DFT results

We ran r²SCAN+rVV10 on the etch step NF3(g) → F (on 1 Zn) + F (on 2 Zn) + NF (on 1 O), with the surface's Zn-O formed, and Zn-O parted (NF3 breaking its N-F bond) on adsorbate-free wurtzite-type ZnO(10-10) (1.34 nm² cell) and found that its F-N distance at the transition state (a bond that the reaction breaks) is 1.71 Å.
We ran r²SCAN+rVV10 on the etch step NF3(g) → F (on 1 Si) + NF2 (on 1 Ge) (NF3 breaking its N-F bond) on clean Si0.5Ge0.5(100)-p(2×2) with buckled dimers (1.22 nm² cell) (remark: one random arrangement of the alloy) and found that its F-N distance at the transition state (a bond that the reaction breaks) is 1.54 Å and its lower bound on the transition state's imaginary frequency is 325 cm-1.
We ran r²SCAN+rVV10 on the etch step NF3(g) → 2 F (each on 1 Ti) + NF (on 1 O), with the surface's Ti-O parted (NF3 breaking its N-F bond) on TiO2 (rutile, P4₂/mnm, clean (110) surface) (1.15 nm² cell) (remark: sensitive to the slab's thickness) and found that its F-N distance at the transition state (a bond that the reaction breaks) is 1.84 Å and its lower bound on the transition state's imaginary frequency is 234 cm-1.